According to a mean-field microkinetic model on rev-vdW-DF2 (worse than guessing on published processes), the TiN film grown by thermal ALD from successive TiCl<sub>4</sub>, NH<sub>3</sub> and H<sub>2</sub> exposures, in that order, on N/Ti-terminated TiN(100) (doses: 10 Pa for 2 s then 100 Pa for 10 s then 100 Pa for 10 s, with 5 s purges) (remark: this model missed its lab check; the model lacks some of a nitride's states, so a lack of growth may be false; whether it grows is reversed if a metal atom can join or leave the film with one halogen; no growth of TiN; that may be false, as this functional puts deposition too far uphill) has a net N gain per ALD cycle at a substrate temperature of 100 °C of 0.00 atoms/nm², a net Ti gain per ALD cycle at a substrate temperature of 100 °C of 0.00 atoms/nm², a net N gain per ALD cycle at a substrate temperature of 200 °C of 0.00 atoms/nm², a net Ti gain per ALD cycle at a substrate temperature of 200 °C of 0.00 atoms/nm², a net N gain per ALD cycle at a substrate temperature of 300 °C of 0.00 atoms/nm² and a net Ti gain per ALD cycle at a substrate temperature of 300 °C of 0.00 atoms/nm².
According to a mean-field microkinetic model on r2SCAN+rVV10//rev-vdW-DF2 (worse than guessing on published processes), thermal ALD of TaN on N-terminated ε-TaN(10-11) from TaI5, then (CH3)2NNH2 (doses: 10 Pa for 2 s then 100 Pa for 10 s, with 5 s purges) (remark: this model missed its lab check; the model lacks some of a nitride's states, so a lack of growth may be false; no growth of TaN, with solid Ta3I7 favoured; that may be false, as this functional puts deposition too far uphill) has a net N gain per ALD cycle at a substrate temperature of 100 °C of 0.00 atoms/nm² and a net Ta gain per ALD cycle at a substrate temperature of 100 °C of 0.00 atoms/nm².